Simulation summary

Task: estimate the optB88-vdW//r2SCAN+rVV10 result for the reaction Ru(EtCp)(NC4H4) → Ru(EtCp)* + NC4H4* (Ru(EtCp)(NC4H4) = (ethylcyclopentadienyl)(pyrrolyl)ruthenium) on pristine TiN(100) (lateral cell area: 1.16 nm²) (remark: r2SCAN+rVV10 missed its lab check on barriers; a higher saddle may lie on the way; a lower, reacted state exists; an approximate top, which may be no true saddle).
Answer: reaction barrier from the adsorbed state 1.07 eV

Task: estimate the optB88-vdW//r2SCAN+rVV10 result for the reaction O-H* + ZnEt2 → O-ZnEt* + C2H6 (ZnEt2 = diethylzinc) on a-HfO2 (6.7 OH/nm²) (lateral cell area: 1.19 nm²) (remark: r2SCAN+rVV10 missed its lab check on barriers; one patch of a glass that a learned potential made).
Answer: reaction barrier from the adsorbed state 0.70 eV and saddle-point energy relative to the isolated reactants -0.31 eV